| crystal | space group | system | functional | theoretical smallest direct gap [eV] |
|---|---|---|---|---|
| Al3 As1 P1 Sb1 | P3m1 | [0001]–[112̄0] shear strain: +2.25% | PBEsol | 0.623 |
| SnGeO4 | I-4m2 | - | HSE06@PBE | 3.198 |